Simulation summary

orthorhombic cobalt nickel arsenide CoNi14As (space group Amm2) by r2SCAN meta-GGA → product of resistivity and electron mean free path along the least favourable axis 13.8 ×10⁻¹⁶ Ω m², current spin polarisation P 45 %
hexagonal intermetallic Sc2CrGa3 (space group P63/mmc) by r2SCAN meta-GGA → product of resistivity and electron mean free path along the least favourable axis 52.1 ×10⁻¹⁶ Ω m², current spin polarisation P -59 %
orthorhombic hafnium zirconium zinc nitride Hf2ZrZnN (space group Cmcm) by r2SCAN meta-GGA → product of resistivity and electron mean free path along the least favourable axis 27.4 ×10⁻¹⁶ Ω m²
tetragonal intermetallic Pt5Zn4In (space group P4/mmm) by r2SCAN meta-GGA → product of resistivity and electron mean free path along the least favourable axis 15.3 ×10⁻¹⁶ Ω m²
orthorhombic intermetallic Ca6Cu2Ag (space group Immm) by r2SCAN meta-GGA → product of resistivity and electron mean free path along the least favourable axis 28.8 ×10⁻¹⁶ Ω m²
orthorhombic intermetallic ZrTiMn (space group Imma) by r2SCAN meta-GGA → product of resistivity and electron mean free path along the least favourable axis 23.5 ×10⁻¹⁶ Ω m², current spin polarisation P 26 %
Sc4CoPd2Ag (space group R-3m) by r2SCAN meta-GGA → product of resistivity and electron mean free path along the least favourable axis 37.2 ×10⁻¹⁶ Ω m²
Sc6Si2AsSe3 (space group C2/m) by r2SCAN meta-GGA → product of resistivity and electron mean free path along the least favourable axis 38.6 ×10⁻¹⁶ Ω m²